With r²SCAN+rVV10, we obtain for the etch step *NH + HCl(g) → Cl (on 1 Ga) + *NH-H (HCl splitting its H-Cl bond) on GaN(10-10), with one OH on each top Ga and one H on each top N (0.99 nm² cell) a length of the new N-H bond in the product of 1.02 Å.

Calculations on rock salt Zn0.67Mg0.33O with uncompensated vacancies on 6.25% of the O sites (cell and ions relaxed to zero stress, single Zn32Mg16O45 SQS cell) with r²SCAN+rVV10 yield an effective coordination number of Zn of 5.4, a mean bond length of Zn of 2.133 Å, an effective coordination number of Mg of 6.0, a mean bond length of Mg of 2.099 Å, an effective coordination number of O of 5.9 and a mean bond length of O of 2.115 Å.

With r²SCAN-D4/SMD//B3LYP-D4 with no outer waters, we obtain for the aqueous conversion of [Ti(C2H4NO2)2(OH)2] (distorted octahedral, singlet, ligand bound by 2 amine N and 2 carboxyl O) to [TiO(C2H4NO2)(C2H5NO2)(OH)] (trigonal bipyramidal, singlet, ligand bound by 1 amine N and 2 carboxyl O, protonated at amine N) (balanced by liquid water; ligand, in any protonation state: glycinate) (remark: not checked against measurements) a standard Gibbs energy change at 25 °C of 15.2 kJ/mol.

Calculations on the gas-phase reaction Cu(hfac)(thf) → Cu(hfac) + THF (hfac: hexafluoroacetylacetonato, thf: tetrahydrofuran) with ωB97M-V//PBE0-D3(BJ) (remark: this method missed its lab check) yield a bond dissociation enthalpy at 298 K of 103.8 kJ/mol, a Gibbs energy of reaction at 298 K and 1 bar of 58 kJ/mol, a Gibbs energy of reaction at 500 K and 1 bar of 24 kJ/mol and a Gibbs energy of reaction at 700 K and 1 bar of -10 kJ/mol.

With rev-vdW-DF2 with HSE06 band edges, we obtain for a Na substitutional on W in tungstenite (tungsten disulfide) (P6_3/mmc) (μ_i = μ_i(pure element) for every species) (remark: not checked against measurements) a formation energy with Fermi level in mid gap of 4.62 eV and a most stable charge with Fermi level in mid gap of -1 e.

Calculations on an O atom (bonded to 2 In and 1 Ga; to 3 In without the defect; 3.65 Å from the defect) at interstitial H (charge -1; as a hydroxyl; nearest metals Zn at 2.5 Å, In at 2.5 Å, In at 2.6 Å, Zn at 2.6 Å and In at 3.6 Å) in amorphous InGaZnO4 of low density (5.24 g/cm³) with HSE06 on r²SCAN geometries (remark: such values missed their lab check; a learned potential made the glass; metals trap two of the electrons, and in HSE06 such forms are almost never as stable as charge +1; includes a lasting rearrangement of the glass; the sign means little, as η is near 1) yield a quadrupole coupling C_Q of ¹⁷O of 4.33 MHz.

With a collision-limit estimate on ωB97M(2)//PBE0-D3(BJ), we obtain for the gas-phase reaction ScCp2(OiPr) → ScCp2 + OiPr (remark: not checked against measurements) a log10 of an upper bound on the high-pressure rate constant in s⁻¹ (200 °C) of -30.7, a log10 of an upper bound on the high-pressure rate constant in s⁻¹ (300 °C) of -21.8 and a log10 of an upper bound on the high-pressure rate constant in s⁻¹ (400 °C) of -15.6.

With scalar-relativistic r²SCAN, we obtain for the As + W system (two neutral atoms in free space) (lowest electronic state found, unrestricted calculation) an expectation value of S² (0.8 Å apart) of 0.75, an expectation value of S² (0.9 Å apart) of 0.75, an expectation value of S² (1 Å apart) of 0.75, an expectation value of S² (1.1 Å apart) of 0.75, an expectation value of S² (1.2 Å apart) of 1.02 and an expectation value of S² (1.3 Å apart) of 3.77.

With DFT-HSE06, we obtain for polar orthorhombic (Pca2_1) Hf0.5Zr0.5O2, La on 3.12% of cation sites, Ga on 3.12% of cation sites, compensating O vacancies on 1.56% of O sites (cell and ions relaxed to zero stress, single Hf15Zr15LaGaO63 SQS cell) (remark: not checked against measurements) a mean optical permittivity of 4.53.

With scalar-relativistic PBE0, we obtain for the Al + Pb system (two neutral atoms in free space) (lowest-lying state found, central collision (b = 0), energy in the centre-of-mass frame) (remark: not checked against measurements; lacks spin-orbit coupling, which matters here) a distance of closest approach (at 1 eV) of 1.998 Å, a distance of closest approach (at 3 eV) of 1.864 Å, a distance of closest approach (at 10 eV) of 1.627 Å, a distance of closest approach (at 30 eV) of 1.360 Å and a distance of closest approach (at 100 eV) of 1.068 Å.

Calculations on Au on Hf's site in HfZrO4 (Cmmm) with DD-RSH-CAM yield a zero phonon line (electron capture at charge -1) of 3.25 eV, a relaxation energy (electron capture at charge -1) of 1.64 eV, a mean phonon energy (electron capture at charge -1) of 78 meV, a lower bound on the Huang Rhys factor (electron capture at charge -1) of 20.9, a classical barrier to nonradiative capture (electron capture at charge -1) of 0.40 eV and an emission peak if radiative (electron capture at charge -1) of 1.61 eV.

Calculations on the reaction La-O-H* + HfCl4 → La-O-HfCl3* + HCl (next cycle's ligand exchange; following O-H* + LaCp3 → O-La(C5H5)2* + CpH and then O-La(C5H5)2* + H2O → O-La(C5H5)(OH)* + CpH and then O-La(C5H5)(OH)* + H2O → O-La(OH)2* + CpH; the grafted La is bonded to two O and two OH of the surface) on α-cristobalite SiO2(101) with 4.9 single Si-OH groups per nm² (1.63 nm² simulation cell) with RPBE//r²SCAN+rVV10 (remark: not checked against measurements; other bonds change too; the reference surface relaxed to a lower form) yield a reaction energy (from the separated reactants to the separated products) of 0.31 eV, a reaction energy (from the separated reactants to the adsorbed products, before desorption) of 0.44 eV and a desorption energy of the gaseous product of -0.13 eV.